DFT results

compound; space group; case; method; result
Ge2NiPt3Si2; Pm, No. 6; -3% biaxial strain in the (001) plane; PBEsol; "maximum first-shell Pt–neighbour separation r_max 2.950 Å; out-of-plane strain normal to (001) 3.362 %"
Al2B3N3P2; Cm; -; LDA; hole effective mass (harmonic mean over directions) 0.449 m_0
Ru2Co2NiSi10; Cm; +2% biaxial strain in the (001) plane; MACE-MPA-0 (machine-learned potential); "total energy per atom referenced to zero strain 6.673 meV/atom; average in-plane stress (σxx + σyy)/2 (tensile > 0) 3.767 GPa"
bismuth arsenide (BiAs); R3m, No. 160; on the lattice of BiSb; PET-OMat-S (machine-learned potential); lowest optical-branch frequency at the BZ center (negative for an imaginary mode) 110.3 1/cm